Relaxed structures from a DFT study of interstitial O near the interface of Al2O3 on GaN(0001)

They can include metastable forms and reference structures, such as a clean host or a free molecule. Learned potentials proposed many of the starting structures, and made any amorphous part.

A periodic cell (Al52Ga75H4N75O80, charge -2), relaxed in r2SCAN:
286
Lattice="11.4785 0 0 -0.4415 11.47 0 -0.3313 -0.3754 23.6772" pbc="T T T"
N 7.869 5.499 0.015
N 0.8 10.088 0.021
N 8.746 2.459 0.091
N 2.529 4.008 0.065
N 10.96 4.787 0.117
N 6.973 8.553 0.133
N 6.55 0.175 0.206
N 0.34 1.688 0.173
N 4.757 6.264 0.15
N 1.69 7.062 0.236
N 3.915 9.366 0.18
N 10.055 7.835 0.276
N 9.165 10.891 0.272
Ga 5.17 1.488 0.655
Ga 2.161 2.196 0.692
Ga 7.361 3.74 0.665
Ga 4.318 4.467 0.74
Ga 2.551 10.628 0.74
Ga 8.307 0.735 0.843
Ga 10.48 3.007 0.766
Ga 1.231 5.245 0.8
Ga 9.582 6.006 0.799
Ga 6.563 6.75 0.764
Ga 3.488 7.57 0.808
Ga 0.351 8.359 0.83
Ga 5.683 9.832 0.814
Ga 10.976 11.34 0.796
Ga 8.693 9.085 0.879
N 5.199 1.451 2.635
N 2.111 2.209 2.655
N 10.506 2.973 2.712
N 7.403 3.733 2.657
N 4.312 4.491 2.696
N 1.232 5.269 2.736
N 9.617 6.018 2.744
N 6.536 6.787 2.717
N 3.443 7.559 2.738
N 5.666 9.859 2.742
N 2.548 10.625 2.701
N 10.958 11.375 2.736
N 8.294 0.696 2.765
N 0.36 8.336 2.763
N 8.732 9.091 2.796
Ga 3.445 0.954 3.314
Ga 5.649 3.222 3.325
Ga 3.889 9.352 3.347
Ga 6.512 0.191 3.359
Ga 0.358 1.698 3.362
Ga 8.731 2.488 3.371
Ga 2.553 3.98 3.357
Ga 10.947 4.749 3.387
Ga 7.845 5.5 3.359
Ga 4.769 6.271 3.354
Ga 1.679 7.048 3.393
Ga 10.064 7.804 3.392
Ga 6.966 8.566 3.398
Ga 0.801 10.117 3.406
Ga 9.18 10.885 3.398
N 6.518 0.185 5.307
N 3.444 0.963 5.259
N 0.349 1.682 5.323
N 8.743 2.47 5.327
N 5.654 3.235 5.282
N 2.544 3.985 5.316
N 10.947 4.744 5.34
N 7.853 5.516 5.309
N 4.763 6.287 5.307
N 1.667 7.047 5.341
N 10.068 7.804 5.342
N 6.979 8.576 5.337
N 3.902 9.342 5.288
N 9.174 10.875 5.343
N 0.793 10.111 5.369
Ga 5.198 1.464 5.944
Ga 4.319 4.498 5.929
Ga 3.437 7.568 5.945
Ga 2.583 10.639 5.876
Ga 11.372 -0.09 6.007
Ga 8.283 0.684 5.966
Ga 2.11 2.197 5.966
Ga 10.513 2.957 5.989
Ga 7.412 3.74 5.959
Ga 1.228 5.261 5.991
Ga 9.614 6.015 5.967
Ga 6.532 6.791 5.954
Ga 0.346 8.318 5.997
Ga 8.749 9.084 5.983
Ga 5.662 9.868 5.951
N 3.004 10.719 7.746
N 8.248 0.693 7.923
N 5.24 1.527 7.89
N 2.097 2.192 7.932
N 7.428 3.753 7.915
N 4.312 4.51 7.881
N 9.593 5.984 7.921
N 6.534 6.805 7.904
N 3.421 7.563 7.899
N 8.771 9.072 7.942
N 5.728 9.877 7.899
N 11.264 -0.098 7.956
N 10.523 2.936 7.954
N 1.212 5.264 7.966
N 0.299 8.255 7.953
Ga 5.661 3.272 8.532
Ga 2.559 3.982 8.541
Ga 4.759 6.291 8.497
Ga 7.001 8.594 8.535
Ga 3.998 9.298 8.529
Ga 6.488 0.22 8.573
Ga 3.508 1.054 8.607
Ga 0.348 1.627 8.637
Ga 8.738 2.456 8.556
Ga 10.908 4.728 8.591
Ga 7.834 5.523 8.574
Ga 1.673 7.056 8.602
Ga 10.017 7.722 8.608
Ga 9.081 10.891 8.602
O 1.933 10.802 8.739
Ga 0.344 9.955 8.792
N 4.753 6.329 10.424
N 6.44 0.265 10.539
N 8.723 2.447 10.504
N 5.618 3.259 10.476
N 2.587 3.974 10.509
N 7.785 5.53 10.545
N 6.953 8.666 10.472
N 3.827 9.371 10.459
N 3.42 0.961 10.568
N 0.32 1.602 10.641
N 10.859 4.73 10.578
N 1.667 7.026 10.594
N 10.017 7.721 10.569
N 9.148 10.884 10.561
N 0.63 9.959 10.723
Ga 1.208 5.204 11.019
Ga 7.383 3.718 11.072
Ga 4.356 4.569 11.084
Ga 6.481 6.871 11.086
Ga 3.458 7.596 11.103
Ga 8.737 9.097 11.116
Ga 5.588 9.933 11.08
Ga 2.451 10.611 11.086
Ga 8.23 0.674 11.206
Ga 5.111 1.545 11.239
Ga 2.096 2.205 11.175
Ga 10.467 2.914 11.153
Ga 9.505 5.992 11.302
Ga 0.277 8.178 11.331
Ga -0.6 11.277 11.389
H 8.242 0.633 12.742
O 7.309 3.355 12.904
O 4.796 4.82 12.925
O 1.113 5.003 12.862
O 6.549 7.395 12.856
O 3.855 7.517 12.91
O 5.284 10.009 12.897
O 4.66 2.038 13.038
O 1.832 2.413 13.015
O 9.05 8.957 12.954
O 2.504 10.825 13.045
O 10.411 2.979 13.114
O 8.994 6.127 13.174
O 0.186 7.824 13.228
O -0.34 10.733 13.187
Al 8.106 7.668 13.677
Al 5.619 3.371 13.779
Al 0.558 3.534 13.794
Al 5.261 8.403 13.817
Al 8.744 2.898 13.902
Al 4.017 6.075 13.935
Al 0.831 6.349 13.961
Al 4.087 10.907 13.961
Al 10.54 9.183 14.115
Al 1.122 11.114 14.288
Al 2.993 2.364 14.38
O 8.678 1.327 14.773
O 2.419 6.199 14.785
O -0.296 5.234 14.861
Al 9.333 5.74 14.935
O 6.947 8.628 14.876
O 5.569 0.456 14.991
O 4.142 3.656 15.006
O 4.208 9.427 14.99
O 5.061 6.871 15.086
O 9.633 7.631 15.136
O 3.126 0.707 15.161
O 0.468 0.764 15.213
O 8.965 4.021 15.2
O 0.719 9.61 15.245
O 6.654 2.974 15.25
O 1.447 3.109 15.327
O 9.441 10.241 15.269
Al 10.186 0.496 15.368
Al 7.041 1.166 15.589
O 7.511 5.942 15.679
Al 7.95 9.638 15.964
Al 6.486 7.321 16.139
Al 7.456 4.219 16.309
Al 4.527 0.839 16.488
Al 2.417 6.495 16.527
Al 0.683 1.992 16.612
O 7.246 11.089 16.573
Al 4.338 3.967 16.736
Al -0.164 5.087 16.653
Al 4.063 9.163 16.679
O 10.362 1.463 16.827
O 0.74 6.52 16.929
O 2.589 8.213 16.876
Al 0.974 9.09 16.899
O 9.719 5.834 16.976
Al 9.609 7.62 17.043
O 7.956 8.273 17.108
O 6.157 1.442 17.207
O 3.824 2.36 17.27
O 5.919 4.521 17.388
O 3.226 5.218 17.429
O 5.325 8.066 17.362
O 10.765 8.907 17.45
O 0.033 3.566 17.49
O 3.989 10.762 17.466
O 8.514 3.818 17.782
Al 9.576 2.459 18.01
Al 7.151 0.375 18.084
O 1.532 1.403 18.123
O 1.561 9.862 18.472
O 8.509 1.193 18.742
Al 9.061 5.363 18.703
Al 3.293 2.314 18.956
O 9.697 7.233 19.015
Al 5.075 7.684 19.074
Al 10.273 9.309 19.132
Al 1.541 -0.017 19.207
Al 5.891 4.641 19.218
O 2.14 3.68 19.341
O 8.684 10.133 19.338
O 5.915 10.805 19.26
O -0.623 11.028 19.306
Al 0.321 3.478 19.374
O 10.723 4.971 19.417
Al 2.934 5.32 19.377
O 4.65 6.019 19.422
O 3.753 8.824 19.419
Al 4.101 10.662 19.366
O 10.576 2.206 19.487
O 1.686 6.646 19.464
O 3.404 0.604 19.597
Al 1.953 8.452 19.647
Al 9.871 0.51 19.671
O 4.8 3.271 19.662
O 7.54 5.217 19.7
Al -0.185 6.671 19.81
O 6.51 8.098 19.929
Al 7.122 9.69 19.86
O 0.128 8.504 20.073
O 1.588 -0.28 21.127
O 6.742 2.096 21.31
O 0.539 3.634 21.295
O 3.052 5.134 21.293
O 3.987 10.625 21.318
O 9.326 0.633 21.396
O 3.4 2.286 21.538
O 5.812 4.775 21.5
O 10.789 6.315 21.543
O 2.051 8.657 21.463
Al 5.242 2.937 21.55
O 8.973 3.86 21.56
O 7.251 9.762 21.625
Al 3.169 0.46 21.678
Al 7.611 5.135 21.651
O 8.031 6.925 21.71
O 4.836 7.645 21.723
O 10.028 9.266 21.712
Al 0.486 9.594 21.765
Al 8.352 2.138 21.888
Al 2.237 3.643 21.863
Al 10.615 4.519 21.924
Al 6.641 8.071 21.885
Al 4.484 5.898 21.973
Al 3.674 9.008 22.011
Al 9.637 7.527 22.133
Al 8.773 10.484 22.137
H -0.016 1.288 22.828
H 6.257 -0.231 22.863
H 1.351 6.712 22.893
N 3.099 0.51 23.636
N 5.267 2.869 23.617

A periodic cell (Al52Ga75H4N75O80, charge -1, net moment 1 μB), relaxed in r2SCAN:
286
Lattice="11.4785 0 0 -0.4415 11.47 0 -0.3313 -0.3754 23.6772" pbc="T T T"
N 7.869 5.496 0.032
N 0.797 10.086 0.027
N 8.745 2.456 0.102
N 2.529 4.008 0.07
N 10.958 4.783 0.121
N 6.973 8.549 0.138
N 6.549 0.173 0.208
N 0.336 1.686 0.176
N 4.758 6.26 0.153
N 1.686 7.059 0.237
N 3.913 9.361 0.179
N 10.052 7.829 0.283
N 9.159 10.887 0.276
Ga 5.17 1.484 0.656
Ga 2.158 2.196 0.687
Ga 7.361 3.737 0.674
Ga 4.318 4.465 0.743
Ga 2.55 10.625 0.733
Ga 8.304 0.732 0.846
Ga 10.478 3.006 0.769
Ga 1.228 5.241 0.8
Ga 9.582 6.002 0.805
Ga 6.561 6.748 0.768
Ga 3.486 7.564 0.799
Ga 0.348 8.354 0.828
Ga 5.683 9.829 0.807
Ga 10.97 11.336 0.792
Ga 8.691 9.079 0.881
N 5.201 1.447 2.634
N 2.106 2.211 2.647
N 10.505 2.97 2.716
N 7.404 3.729 2.668
N 4.313 4.486 2.7
N 1.228 5.265 2.738
N 6.535 6.784 2.723
N 3.438 7.547 2.728
N 5.668 9.856 2.734
N 2.547 10.622 2.692
N 10.953 11.373 2.73
N 8.29 0.693 2.768
N 9.618 6.013 2.753
N 0.358 8.33 2.76
N 8.73 9.084 2.798
Ga 3.442 0.956 3.3
Ga 5.648 3.215 3.332
Ga 3.89 9.341 3.325
Ga 6.507 0.185 3.364
Ga 0.357 1.695 3.36
Ga 8.732 2.482 3.378
Ga 2.553 3.979 3.356
Ga 10.947 4.743 3.394
Ga 7.845 5.497 3.365
Ga 4.767 6.267 3.355
Ga 1.676 7.044 3.392
Ga 10.065 7.801 3.397
Ga 6.962 8.565 3.404
Ga 0.797 10.113 3.39
Ga 9.174 10.88 3.394
N 3.433 0.976 5.228
N 3.9 9.32 5.248
N 6.507 0.179 5.306
N 0.348 1.679 5.311
N 8.745 2.463 5.331
N 5.653 3.227 5.285
N 2.544 3.994 5.307
N 10.947 4.735 5.344
N 7.854 5.512 5.313
N 4.763 6.282 5.304
N 1.661 7.046 5.338
N 10.071 7.803 5.346
N 6.971 8.577 5.34
N 0.786 10.109 5.337
N 9.162 10.868 5.33
Ga 2.583 10.638 5.838
Ga 4.322 4.493 5.932
Ga 3.435 7.566 5.941
Ga 8.273 0.676 5.968
Ga 5.179 1.451 5.96
Ga 2.111 2.203 5.963
Ga 10.52 2.944 6.006
Ga 7.411 3.731 5.965
Ga 1.228 5.261 5.994
Ga 9.617 6.012 5.971
Ga 6.532 6.789 5.954
Ga 0.353 8.33 6
Ga 8.742 9.081 5.985
Ga 5.636 9.865 5.964
Ga 10.924 11.373 5.992
N 3.108 10.73 7.612
N 11.24 -0.123 7.912
N 8.241 0.684 7.917
N 5.225 1.524 7.894
N 2.112 2.237 7.901
N 7.438 3.745 7.913
N 4.325 4.516 7.877
N 9.611 5.986 7.919
N 6.541 6.799 7.899
N 3.421 7.557 7.888
N 8.766 9.056 7.936
N 5.713 9.863 7.908
N 10.549 2.909 7.961
N 1.212 5.274 7.961
N 0.33 8.294 7.955
Ga 5.66 3.258 8.535
Ga 2.57 3.988 8.533
Ga 4.762 6.298 8.494
Ga 6.991 8.59 8.536
Ga 3.929 9.327 8.52
Ga 6.472 0.218 8.57
Ga 3.464 0.974 8.598
Ga 0.424 1.552 8.645
Ga 8.756 2.444 8.552
Ga 10.915 4.709 8.586
Ga 7.843 5.52 8.567
Ga 1.675 7.06 8.602
Ga 10.04 7.735 8.605
Ga 9.084 10.879 8.587
Ga 0.433 10.003 8.8
O 1.652 11.257 9.127
N 4.747 6.346 10.415
N 3.791 9.392 10.445
N 6.46 0.271 10.537
N 8.736 2.449 10.496
N 5.642 3.284 10.473
N 2.592 3.986 10.497
N 7.783 5.533 10.531
N 6.944 8.67 10.468
N 9.154 10.876 10.542
N 3.507 1.033 10.621
N 0.338 1.595 10.649
N 10.864 4.722 10.57
N 1.662 7.012 10.586
N 10.001 7.699 10.555
N 0.589 9.869 10.773
Ga 1.214 5.197 11.018
Ga 2.402 10.678 11.007
Ga 10.486 2.898 11.146
Ga 7.4 3.724 11.067
Ga 4.364 4.579 11.072
Ga 6.476 6.875 11.083
Ga 3.445 7.616 11.1
Ga 8.735 9.092 11.107
Ga 5.565 9.942 11.064
Ga 8.248 0.667 11.195
Ga 2.131 2.205 11.179
Ga 5.162 1.576 11.267
Ga 9.5 5.981 11.286
Ga 0.256 8.131 11.35
Ga -0.588 11.249 11.378
H 8.289 0.643 12.731
O 7.329 3.369 12.9
O 4.805 4.832 12.907
O 1.112 5.011 12.859
O 6.557 7.388 12.852
O 3.851 7.506 12.902
O 9.057 8.951 12.942
O 5.274 9.999 12.881
O 1.85 2.439 13.015
O 2.489 10.848 13.034
O 4.69 2.066 13.068
O 10.421 2.984 13.102
O 9.008 6.119 13.153
O 0.176 7.806 13.24
O -0.36 10.755 13.193
Al 8.115 7.664 13.673
Al 5.637 3.402 13.783
Al 0.568 3.536 13.794
Al 5.258 8.397 13.808
Al 8.758 2.894 13.897
Al 4.015 6.065 13.937
Al 4.075 10.9 13.944
Al 0.833 6.343 13.973
Al 10.542 9.192 14.108
Al 1.123 11.125 14.273
Al 3.019 2.38 14.372
O 8.682 1.325 14.768
O 2.419 6.2 14.79
O -0.297 5.229 14.86
Al 9.335 5.732 14.921
O 6.948 8.625 14.87
O 5.573 0.436 14.983
O 4.144 3.707 15.001
O 4.198 9.42 14.977
O 5.064 6.869 15.078
O 9.621 7.62 15.127
O 3.133 0.729 15.165
O 0.474 0.77 15.213
O 8.973 4.015 15.199
O 0.718 9.616 15.238
O 6.655 2.976 15.251
O 1.45 3.12 15.332
O 9.443 10.235 15.268
Al 10.192 0.491 15.366
Al 7.04 1.16 15.578
O 7.514 5.936 15.664
Al 7.949 9.634 15.96
Al 6.487 7.317 16.13
Al 7.464 4.217 16.308
Al 4.529 0.836 16.475
Al 2.415 6.494 16.532
Al 0.689 1.994 16.608
O 7.251 11.087 16.572
Al 4.342 3.981 16.735
Al -0.166 5.078 16.65
Al 4.061 9.161 16.667
O 10.367 1.456 16.83
O 0.739 6.508 16.933
O 2.585 8.215 16.88
Al 0.974 9.1 16.892
O 9.718 5.828 16.982
Al 9.607 7.614 17.034
O 7.956 8.269 17.106
O 6.156 1.438 17.198
O 3.831 2.369 17.26
O 5.924 4.53 17.388
O 3.229 5.224 17.443
O 5.321 8.062 17.357
O 10.767 8.899 17.445
O 0.029 3.563 17.5
O 3.985 10.76 17.462
O 8.514 3.813 17.786
Al 9.579 2.453 18.011
Al 7.15 0.374 18.078
O 1.542 1.41 18.129
O 1.559 9.864 18.476
O 8.507 1.188 18.747
Al 9.062 5.358 18.706
Al 3.282 2.31 18.936
O 9.698 7.23 19.022
Al 5.073 7.682 19.069
Al 10.274 9.305 19.124
Al 1.539 -0.016 19.209
Al 5.892 4.637 19.212
O 5.914 10.804 19.258
O -0.624 11.026 19.306
Al 0.319 3.473 19.379
O 2.14 3.678 19.357
O 10.716 4.963 19.443
Al 2.933 5.321 19.38
O 4.652 6.018 19.439
O 3.752 8.821 19.433
O 8.687 10.127 19.358
Al 4.099 10.662 19.358
O 10.574 2.2 19.495
O 1.682 6.646 19.472
O 3.404 0.606 19.606
Al 1.95 8.451 19.647
Al 9.869 0.506 19.675
O 4.8 3.27 19.667
O 7.539 5.208 19.71
Al -0.188 6.669 19.814
O 6.506 8.095 19.934
Al 7.118 9.689 19.86
O 0.123 8.507 20.081
O 1.584 -0.277 21.136
O 6.737 2.086 21.33
O 0.538 3.622 21.309
O 3.047 5.136 21.303
O 3.987 10.626 21.326
O 9.327 0.631 21.407
Al 5.239 2.935 21.546
O 5.812 4.768 21.52
O 2.046 8.656 21.468
O 3.408 2.286 21.559
O 8.969 3.855 21.575
O 10.791 6.315 21.556
O 7.244 9.759 21.63
Al 3.171 0.46 21.673
Al 7.608 5.129 21.651
O 8.028 6.918 21.72
O 4.837 7.644 21.737
O 10.027 9.262 21.731
Al 0.481 9.592 21.762
Al 8.35 2.133 21.894
Al 2.238 3.642 21.86
Al 10.613 4.517 21.919
Al 6.639 8.068 21.883
Al 4.486 5.896 21.971
Al 3.672 9.006 22.004
Al 9.635 7.524 22.136
Al 8.767 10.478 22.136
H -0.024 1.29 22.833
H 6.257 -0.23 22.864
H 1.344 6.706 22.894
N 3.096 0.51 23.643
N 5.269 2.867 23.634

A periodic cell (Al52Ga75H4N75O80), relaxed in r2SCAN:
286
Lattice="11.4785 0 0 -0.4415 11.47 0 -0.3313 -0.3754 23.6772" pbc="T T T"
N 7.862 5.497 0.029
N 0.795 10.091 0.029
N 8.741 2.459 0.101
N 2.529 4.007 0.073
N 10.955 4.787 0.111
N 6.966 8.556 0.143
N 6.543 0.176 0.224
N 0.339 1.689 0.172
N 4.753 6.267 0.159
N 1.688 7.065 0.242
N 3.912 9.368 0.184
N 10.047 7.837 0.284
N 9.155 10.892 0.276
Ga 5.163 1.486 0.666
Ga 2.16 2.193 0.686
Ga 7.358 3.739 0.668
Ga 4.318 4.469 0.735
Ga 2.549 10.63 0.729
Ga 8.303 0.735 0.845
Ga 10.477 3.008 0.751
Ga 1.226 5.245 0.786
Ga 9.576 6.006 0.785
Ga 6.561 6.753 0.762
Ga 3.487 7.575 0.806
Ga 0.344 8.36 0.821
Ga 5.677 9.832 0.817
Ga 10.966 11.342 0.784
Ga 8.686 9.088 0.876
N 5.191 1.446 2.657
N 2.115 2.197 2.653
N 10.503 2.969 2.701
N 7.401 3.733 2.668
N 4.318 4.49 2.693
N 1.231 5.264 2.73
N 9.61 6.019 2.731
N 6.539 6.792 2.721
N 3.445 7.566 2.745
N 2.546 10.629 2.691
N 10.954 11.381 2.725
N 8.292 0.695 2.771
N 0.357 8.336 2.757
N 8.724 9.097 2.797
N 5.659 9.861 2.752
Ga 3.437 0.94 3.333
Ga 0.357 1.702 3.347
Ga 5.647 3.218 3.327
Ga 2.561 3.969 3.325
Ga 4.774 6.271 3.336
Ga 3.877 9.368 3.347
Ga 6.513 0.19 3.362
Ga 8.73 2.487 3.363
Ga 10.933 4.748 3.352
Ga 7.845 5.502 3.356
Ga 1.678 7.048 3.372
Ga 10.054 7.804 3.367
Ga 6.961 8.572 3.401
Ga 0.801 10.125 3.377
Ga 9.183 10.887 3.392
N 6.524 0.186 5.312
N 3.432 0.936 5.293
N 0.351 1.698 5.307
N 8.741 2.469 5.32
N 5.649 3.228 5.289
N 2.562 3.964 5.274
N 10.921 4.741 5.296
N 7.856 5.519 5.31
N 4.777 6.283 5.286
N 1.67 7.043 5.329
N 10.052 7.806 5.313
N 6.971 8.589 5.345
N 3.879 9.374 5.296
N 0.792 10.126 5.316
N 9.19 10.88 5.342
Ga 5.192 1.452 5.944
Ga 4.318 4.502 5.919
Ga 1.217 5.211 5.884
Ga 3.472 7.579 5.884
Ga 0.324 8.349 5.918
Ga -0.084 -0.077 5.987
Ga 8.294 0.682 5.959
Ga 2.111 2.198 5.965
Ga 10.507 2.962 5.971
Ga 7.412 3.74 5.95
Ga 9.619 6.027 5.962
Ga 6.539 6.795 5.952
Ga 8.75 9.091 5.978
Ga 5.644 9.876 5.955
Ga 2.552 10.631 5.963
N 1.204 5.19 7.816
N 3.468 7.594 7.834
N -0.068 -0.095 7.944
N 8.299 0.669 7.911
N 5.18 1.459 7.892
N 2.102 2.197 7.928
N 10.517 2.95 7.933
N 7.418 3.747 7.901
N 4.309 4.525 7.869
N 9.624 6.03 7.92
N 6.545 6.816 7.899
N 0.336 8.344 7.867
N 8.781 9.084 7.932
N 5.645 9.886 7.903
N 2.541 10.628 7.915
Ga 1.68 7.03 8.175
Ga 8.738 2.454 8.538
Ga 5.634 3.246 8.504
Ga 2.563 3.986 8.534
Ga 4.767 6.312 8.499
Ga 6.99 8.619 8.521
Ga 3.876 9.369 8.534
Ga 6.517 0.211 8.553
Ga 3.428 0.933 8.577
Ga 0.351 1.672 8.622
Ga 10.921 4.748 8.57
Ga 7.855 5.536 8.56
Ga 10.1 7.791 8.608
Ga 0.799 10.082 8.609
Ga 9.2 10.879 8.58
O 1.509 6.549 9.937
N 5.627 3.278 10.43
N 4.774 6.351 10.427
N 6.491 0.272 10.501
N 3.41 0.921 10.532
N 8.724 2.45 10.475
N 2.609 3.942 10.512
N 7.826 5.545 10.525
N 7.002 8.673 10.456
N 3.886 9.407 10.475
N 9.219 10.891 10.529
N 0.342 1.643 10.623
N 10.849 4.71 10.557
N 10.113 7.767 10.575
N 0.804 10.04 10.575
Ga 7.391 3.73 11.049
Ga 4.368 4.578 11.078
Ga 1.188 5.075 11.073
Ga 6.529 6.877 11.09
Ga 8.783 9.115 11.113
Ga 5.661 9.95 11.066
Ga 8.279 0.675 11.18
Ga 5.146 1.542 11.168
Ga 2.13 2.184 11.21
Ga 10.449 2.909 11.151
Ga 3.593 7.666 11.201
Ga 2.548 10.617 11.207
Ga 9.552 6.021 11.287
N 1.773 7.148 11.279
Ga -0.51 11.289 11.295
Ga 0.298 8.344 11.438
H 8.311 0.619 12.713
O 4.766 1.976 12.937
O 7.305 3.381 12.874
O 4.769 4.809 12.921
O 1.029 4.918 12.891
O 6.642 7.388 12.857
O 9.086 8.987 12.946
O 5.391 10.02 12.889
O 4.009 7.576 12.972
O 1.821 2.38 13.055
O 10.363 2.951 13.095
O -0.226 10.694 13.088
O 2.581 10.829 13.099
O 9.069 6.128 13.151
O 0.153 7.876 13.323
Al 5.596 3.332 13.747
Al 8.192 7.674 13.695
Al 0.48 3.491 13.821
Al 5.382 8.41 13.846
Al 8.697 2.899 13.901
Al 4.06 6.103 13.943
Al 0.824 6.34 13.923
Al 4.191 10.878 13.939
Al 10.57 9.225 14.132
Al 1.14 11.172 14.313
Al 2.859 2.401 14.518
O 2.43 6.209 14.732
O 8.629 1.326 14.765
O -0.303 5.244 14.873
Al 9.348 5.727 14.94
O 6.983 8.617 14.886
O 5.508 0.5 15.007
O 4.123 3.602 14.997
O 4.31 9.434 14.996
O 0.387 0.824 15.139
O 5.103 6.833 15.129
O 9.598 7.629 15.14
O 3.018 0.754 15.238
O 6.65 2.985 15.224
O 8.972 4.008 15.199
O 0.711 9.691 15.274
O 9.439 10.258 15.253
Al 10.128 0.519 15.376
O 1.375 3.142 15.371
Al 7.003 1.179 15.599
O 7.543 5.938 15.691
Al 7.959 9.643 15.979
Al 6.513 7.312 16.168
Al 7.458 4.219 16.305
Al 4.478 0.85 16.505
Al 2.43 6.507 16.486
Al 0.627 1.978 16.637
O 7.228 11.094 16.569
Al 4.339 3.974 16.726
Al -0.147 5.083 16.659
Al 4.084 9.168 16.676
O 2.596 8.231 16.833
O 10.326 1.444 16.853
O 0.764 6.512 16.922
Al 0.982 9.108 16.904
O 9.737 5.829 16.998
Al 9.609 7.611 17.047
O 7.963 8.282 17.129
O 6.133 1.451 17.212
O 3.804 2.38 17.286
O 5.918 4.521 17.379
O 3.227 5.228 17.409
O 5.335 8.071 17.377
O 10.77 8.896 17.449
O -0.004 3.56 17.517
O 3.971 10.764 17.469
O 8.5 3.82 17.788
Al 9.555 2.46 18.035
Al 7.131 0.379 18.087
O 1.501 1.389 18.117
O 1.561 9.857 18.488
Al 9.06 5.359 18.712
O 8.486 1.19 18.763
Al 3.307 2.329 18.979
O 9.696 7.233 19.032
Al 5.068 7.681 19.081
Al 10.266 9.301 19.131
Al 1.527 -0.018 19.21
Al 5.89 4.639 19.204
O 2.135 3.681 19.349
O 5.9 10.8 19.259
O -0.633 11.019 19.316
Al 0.311 3.466 19.387
Al 2.922 5.328 19.367
O 4.644 6.012 19.427
O 3.744 8.817 19.436
O 8.677 10.129 19.357
Al 4.085 10.659 19.364
O 10.56 2.197 19.508
O 10.706 4.96 19.468
O 1.673 6.648 19.472
O 3.391 0.611 19.605
Al 9.857 0.5 19.678
O 4.81 3.27 19.674
O 7.531 5.215 19.71
Al 1.943 8.45 19.661
Al -0.192 6.671 19.827
O 6.502 8.094 19.944
Al 7.108 9.69 19.863
O 0.118 8.509 20.091
O 1.578 -0.275 21.14
O 6.731 2.083 21.335
O 0.537 3.617 21.311
O 3.041 5.139 21.301
O 3.978 10.628 21.326
O 9.321 0.632 21.411
O 3.404 2.29 21.549
O 5.804 4.771 21.528
O 2.041 8.655 21.48
Al 5.241 2.939 21.553
O 8.96 3.858 21.574
Al 7.6 5.133 21.649
O 10.791 6.323 21.566
O 7.235 9.764 21.634
Al 3.165 0.462 21.672
O 8.023 6.921 21.726
O 4.83 7.644 21.739
O 10.02 9.267 21.734
Al 0.474 9.595 21.762
Al 8.346 2.134 21.89
Al 2.235 3.646 21.862
Al 10.608 4.52 21.903
Al 6.633 8.071 21.884
Al 4.477 5.898 21.974
Al 3.668 9.008 22.007
Al 9.629 7.53 22.136
Al 8.759 10.481 22.136
H -0.013 1.291 22.827
H 6.248 -0.227 22.879
H 1.354 6.718 22.899
N 3.097 0.514 23.642
N 5.265 2.865 23.64
